Within GLLB-SC, Ga₃BP₄ [No. 215] is found to have a directionally averaged hole effective mass (harmonic mean) of 0.326 m_e.